When a surface Hf atom (bonded to 5 O and N; 1.3 Å below the surface's top heavy atom; one of 4 alike) of monoclinic HfO2(001) after amination, with bridge-bonded NH2 at 3.8 nm⁻² and bridge-bonded OH at 3.8 nm⁻² is calculated with r2SCAN ΔSCF on r2SCAN+rVV10 geometries (remark: its lab check passed, but had no case like this; the surface is metastable, as it has a lower form; less sure for a transition metal in a compound), the Hf 4f7/2 binding energy shift relative to the substrate peak is -0.20 eV, the Hf 4f7/2 XPS shift due to initial-state effects, measured from the substrate's own peak is -0.40 eV and the final-state term of ΔEB(Hf 4f7/2) relative to the substrate peak is 0.20 eV.